Simulation summary

[r2SCAN] Ni4Zn2AlGe in I4/mmm: compression modulus = 177 GPa
[r2SCAN] BaAlSi in P213, (110) surface: surface formation energy = 0.63 J m⁻²
[r2SCAN] ScGaB in P-6m2: average volume per atom = 15.1 Å3/atom
[r2SCAN] Cu2SiSe3 in Cc, (11-1) face (remark: may be polar): surface formation energy = 0.37 J m⁻²
[r2SCAN] Zr2Fe2GeSi in P-6, (10-10) face: surface formation energy = 2.18 J m⁻²
[HSE06] KNbSe2 in P6_3/mmc: computed Eg = 1.23 eV
[r2SCAN] NaLiMg2Zn2Al2Te8 in P-4, (110) face (remark: may be polar): surface formation energy = 0.40 J m⁻²
[r2SCAN] MgV4O8 in Imm2, (011) surface: surface formation energy = 1.03 J m⁻²
[r2SCAN] Zr10NiSnSb4 in I422 (remark: the magnetic order is undecided): maximum atomic magnetic moment μ_max = 0.23 μB, saturation magnetization = 0.00 T, absolute value of the spin polarization at EF = 0.00 %, energy gain of the FM state over the most stable alternative spin configuration = -1 meV per magnetic atom
[r2SCAN] gallium vanadate (GaVO4) in C2/m: average volume per atom = 11.3 Å3/atom
[r2SCAN+rVV10] SrBe2P2 in I4/mmm: compression modulus = 76 GPa
[r2SCAN+rVV10] K2TaNbTe4 in P-6m2: computed minimum direct band gap = 0.64 eV
[HSE06] La4C3 in I-43d: computed Eg = 0.60 eV
[r2SCAN] Zn3Be4O7 in P21: compression modulus = 188 GPa
[r2SCAN] La4N3F in R-3m: ΔHf = -1.93 eV atom⁻¹
[r2SCAN] Cs2LiAlAs2 in Ibam, (010) face: ionisation energy = 1.34 eV